| Compound | Space group | System | Method | Remark | Result |
|---|---|---|---|---|---|
| cubic RuSi | Pm-3m | in tension along [211], other stresses relaxed | r2SCAN | past the first instability in r2SCAN | min. Ru-Si distance at max. stress (neighbors defined at zero strain) 2.44 Å; longest Ru-Si distance at maximum stress among pairs that are neighbours in the undeformed lattice 3.05 Å; shortest Ru–Ru bond length at peak stress among bonds present in the unstrained crystal 2.99 Å; longest Ru–Ru bond length at peak stress (bonds as defined in the unstrained crystal) 3.14 Å; shortest Si–Si bond length at peak stress among bonds present in the unstrained crystal 2.99 Å; longest Si–Si bond length at peak stress (bonds as defined in the unstrained crystal) 3.14 Å |
| Ru substituting for Mo at the (112)[1-10] symmetric tilt grain boundary in C11b MoSi2 | - | 2.44 solute atoms per nm² | r2SCAN | - | closest Ru-Si approach 2.44 Å; closest Ru-Mo approach 3.04 Å; ruthenium solute charge by Bader partitioning -0.78 e; dilation normal to the GB plane relative to the clean GB 0.01 Å |